Formula	Space group	Case	Method	Remark	Result
cubic zirconium nitride (ZrN)	Fm-3m	free-standing (110) slab, 0.65 nm thick,, 4 ML, T = 300 K, I ∥ [001]	PBEsol + non-self-consistent spin-orbit coupling on rescaled r²SCAN geometries	not checked against measurements; functionals differ widely on its moments	ballistic conductance per width 4.29 G₀/nm; ballistic conductance per cross-sectional area 0.516 ×10¹⁵ S/m²; ratio to the bulk's ballistic conductance per area 0.490; ratio to the bulk's conductivity (at the same constant relaxation time) 0.286
amorphous SiC:H dielectric whose H atomic fraction is 42% (represented by Si40C44H60)	-	reaction Si-H + HF → Si-F + H2 of one molecule with one Si-H bond, at one 1.49 Å bond picked for a low transition state, with the attacked Si bonded to H at 1.49, C at 1.86, C at 1.90 and C at 1.92 Å, and the leaving H to 1 Si, in the product	r²SCAN+rVV10	the glass is a bond-switching model	distance from the attacked Si to the molecule's F 1.62 Å
tetragonal AsCu2	P4/nmm	orientation-averaged, single crystal, diffuse surface scattering (p = 0)	r²SCAN + a Boltzmann size-effect model	not checked against measurements; its bulk resistivity comes from a calculation that missed its lab check	thin-film resistivity at 295 K (5 nm thick) 24.2 μΩ cm; thin-film resistivity at 295 K (10 nm thick) 19.0 μΩ cm; thin-film resistivity at 295 K (20 nm thick) 16.3 μΩ cm; thin-film resistivity at 295 K (50 nm thick) 14.8 μΩ cm
gaseous SbCl2(NMe2)	-	name: dichloro(dimethylamido)antimony	B2GP-PLYP-D3(BJ)//ωB97X-D3(BJ)	not checked against measurements	vertical ionization energy 8.82 eV; adiabatic ionization energy 8.13 eV; adiabatic electron affinity 1.42 eV; anion vertical detachment energy 2.86 eV
CH4 adsorbed on Si(111), with one H on each top Si atom	-	coverage 0.87 per nm², intact	r²SCAN+rVV10	-	shortest nonbonded distance from adsorbate C to surface H 3.04 Å; largest change in C-H bond length on adsorption 0.001 Å
β-Si3N4(0001) with 6.0 NH2 and 6.0 NH per nm²	-	band of the bend of NH bonded to two Si (the highest in wavenumber of 4 such; one mode per cell) at the reacting site after the step N-H* + Si(nPr)Cl3 → N-Si(nPr)Cl2* + HCl, 1.5 nm² cell	DFT-PBEsol	not checked against measurements; the product may have lower forms	infrared intensity (per cell, field normal to the surface) 89 km/mol
a shorted capacitor of polar (Pca21) Hf0.5Zr0.5O2 (001) between Re(0001) electrodes	-	8 cation planes thick, ordered alloy, hcp Re strained to fit the film, abrupt single-domain model, polarization counted from cubic fluorite	LDA on r²SCAN+rVV10 geometries	not checked against measurements; the electrode is strained by up to 5.5%	out-of-plane electric field in the film (negative if it opposes the polarization) 2.9 MV/cm
reaction between surface-bound Ta(NH)Br and one hydrogen adatom to give Ta(NH) and HBr, both adsorbed, on the N-terminated (10-11) face of epsilon-phase TaN	-	-	RPBE//rev-vdW-DF2	this method puts whole depositions too far uphill	reaction energy (each species adsorbed separately) 3.15 eV
alpha-quartz SiO2	P3221	C on Si's site next to interstitial O, charge 0, C1 symmetry, local vibrational mode: the highest of 5, in a phonon gap	DFT-r2SCAN	its lab check passed, but had no case like this	harmonic wavenumber 1035 cm-1; harmonic wavenumber (¹³C in place of ¹²C at the defect's C) 1015 cm-1; harmonic wavenumber (¹⁸O in place of ¹⁶O at the defect's O) 1032 cm-1
the aqueous cleavage of the Y-O bond of Y(OH)F(H2O)-OY(OH)2(H2O) (a cluster model of Y2O3) by H2O2 (keeping its O-O bond)	-	3 further explicit waters, etchant at 1 mol/L, a path on which the metal first binds the new group	ωB97M-V/C-PCM//B3LYP-D4	this method missed its lab check; the metal has fewer neighbors than in many solids, so may react far more easily than its film; the metal may hold too few waters; ωB97M-V's barriers on metals are below measured ones; forms with a further bridge, which can be much lower, were left out	Gibbs energy barrier at 25 °C (largest rise from the reactants or any minimum reached first) 75.8 kJ/mol; log10 of the Eyring rate per bond in s⁻¹ (25 °C, 1 mol/L of etchant) -0.5
InGaZnO4 (amorphous, low density, 5.53 g/cm³)	-	Ga atom (neighbours O at 1.80, 1.82 and 1.95 Å; H at 1.59 Å; nearest metal Zn at 3.00 Å; 1.59 Å from the defect) at an O vacancy holding one H (charge -1; as H on metal; the missing O was bonded to 1 Ga and 2 Zn; nearest metals Ga at 1.8 Å, Zn at 2.1 Å, Zn at 2.6 Å, In at 2.9 Å and Ga at 3.1 Å)	DFT-r2SCAN	not checked against measurements; a learned potential made the glass; the structure isn't a minimum in HSE06; it may ionize in a larger cell; metals trap two of the electrons, and in HSE06 such forms are almost never as stable as charge +1; includes a lasting rearrangement of the glass; without the cell's charged background, about 0.2 eV higher per unit of positive charge; with the core hole its sign may differ	initial-state Ga 1s binding-energy shift (relative to its element's mean in the defect-free film) 0.14 eV; initial-state Ga 1s binding-energy shift (relative to the same atom without the defect) 0.28 eV
amorphous In-Ga-Zn-O (In:Ga:Zn = 3:1:1)	-	O atom (bonded to 3 In and 1 Ga; 3.03 Å from the defect) at interstitial H (charge -1; as H on metal; nearest metals In at 1.8 Å, Zn at 1.9 Å, Ga at 2.7 Å, In at 2.9 Å and In at 3.3 Å)	DFT-r2SCAN	such values missed their lab check; a learned potential made the glass; usually not the lowest form at this charge; the sign means little, as η is near 1	quadrupole coupling C_Q of ¹⁷O -2.00 MHz; field-gradient asymmetry η 0.99
amorphous SiBCN with 8% H (modelled as Si28B24N54C8H10)	-	reaction Si-N + H2O → Si-OH + H-N of one molecule with one Si-N bond, at one 1.86 Å bond picked for a low transition state, with the attacked Si bonded to 3 N and 1 C, and the leaving N to 3 Si at angles of 107° and 119° to the bond, with the molecule beside it, before it reacts	r²SCAN+rVV10	the glass is a bond-switching model	distance from the attacked Si to the leaving N 1.93 Å; distance from the attacked Si to the molecule's O 1.98 Å; distance from the molecule's O to the transferred H 0.98 Å; distance from the leaving N to the transferred H 2.02 Å
Al(OH)F(H2O)–OAl(OH)2(H2O) in aqueous solution	-	before any attack on the bond shown by the dash, its lowest tautomer has a proton moved	B3LYP-D4/C-PCM	-	Al-O distance (bond to the leaving group) 1.831 Å
PH3* dissociation to PH2* + H* at the (211) surface of rhodium	-	-	rev-vdW-DF2	not checked against measurements	reaction energy (each species adsorbed separately) -0.95 eV
gas-phase dissociation GaMe2Et → GaMeEt + CH3	-	-	r²SCAN-D4//ωB97X-D3(BJ)	not checked against measurements	bond dissociation energy at 0 K 2.96 eV
second transition state in the aqueous cleavage of the Si-Si bond of SiH2(SiH3)-SiH3 (a cluster model of silicon) by F⁻	-	1 further explicit water, etchant at 1 mol/L, associative path; at this point: Si-Si breaks	ωB97M-V/SMD//B3LYP-D4	-	Si-Si Wiberg bond order (bond to the leaving group) 0.04; intrinsic atomic orbital charge on the central Si 0.90 e; intrinsic atomic orbital charge on the leaving Si -0.29 e
fourth transition state in the aqueous cleavage of the Si-Ge bond of SiH(GeH3)F-GeH3 (a cluster model of SiGe) by HF2⁻	-	3 further explicit waters, etchant at 1 mol/L, associative path; at this point: 2 H transfers	ωB97M-V/SMD//B3LYP-D4	-	intrinsic atomic orbital charge on the central Si 1.40 e; intrinsic atomic orbital charge on the leaving Ge -0.32 e
Ga-Zn-O in the amorphous phase (Ga:Zn at. ratio 2:1)	-	Ga atom (bonded to 4 O at 1.76 to 1.87 Å), undefected host, quenched structure no. 1	r²SCAN with semicore states	such values missed their lab check; a learned potential made the glass; the sign means little, as η is near 1	quadrupole coupling C_Q of ⁷¹Ga -21.2 MHz
amorphous In-Ga oxide (In:Ga = 1:1)	-	O atom (bonded to 2 In and 1 Ga at 1.83 to 2.20 Å), defect-free, quenched sample 2	r²SCAN with semicore states	such values missed their lab check; a learned potential made the glass	quadrupole coupling C_Q of ¹⁷O 4.74 MHz
Al(iPr-amd)I2* → AlI2* + iPr-amd* on Al/Co-terminated CoAl(110)	-	iPr-amd: N,N'-diisopropylacetamidinate	harmonic transition-state theory on RPBE//rev-vdW-DF2	an adsorbate has partly split; only an estimate, as no saddle converged; further bonds break past the saddle	log10 of the forward rate constant in s⁻¹ (200 °C) -30.4; log10 of the forward rate constant in s⁻¹ (300 °C) -23.2; log10 of the forward rate constant in s⁻¹ (400 °C) -18.1
bare, unpassivated (110) NiAl	-	C atom (bonded to 3 H and N; one of 8 alike) of intact adsorbed Sn(NMe2)4, adsorbate coverage of 1.08 per nm²	r²SCAN ΔSCF on r²SCAN+rVV10 geometries	not checked against measurements; partly dissociated, with a bond stretched by over 18%	core-level C 1s binding-energy shift (relative to C bonded to 3 H and N in gaseous Sn(NMe2)4, after adding the adsorbate-free surface's work function) -0.96 eV; initial-state part of the C 1s shift (relative to C bonded to 3 H and N in gaseous Sn(NMe2)4, after adding the adsorbate-free surface's work function) 1.28 eV; final-state (screening) part of the C 1s shift (relative to C bonded to 3 H and N in gaseous Sn(NMe2)4, after adding the adsorbate-free surface's work function) -2.24 eV
MoO2Cl adsorbate on the mixed molybdenum/nitrogen termination of beta-Mo2N(001)	-	-	optB88-vdW//rev-vdW-DF2	the same calculation in rev-vdW-DF2 missed its lab check	adsorption energy (negative if bound) -5.41 eV; formation energy (against Mo(s), HCl(g), H2O(g) and H2(g)) -3.95 eV
a-In-Ga-O (In:Ga = 1:5) containing an H_i defect	-	S7 (180-atom structural model)	DD-PBE0 + transition-state theory with r²SCAN prefactors	a learned potential made the glass; the activation energy is too high, to judge by measurements	log10 of the defect's diffusivity in cm²/s (at 100 °C, Fermi level at the conduction band minimum, with trapping at charge -1) -21.5; log10 of the defect's diffusivity in cm²/s (at 200 °C, Fermi level at the conduction band minimum, with trapping at charge -1) -17.2; log10 of the defect's diffusivity in cm²/s (at 300 °C, Fermi level at the conduction band minimum, with trapping at charge -1) -14.3; log10 of the defect's diffusivity in cm²/s (at 400 °C, Fermi level at the conduction band minimum, with trapping at charge -1) -12.3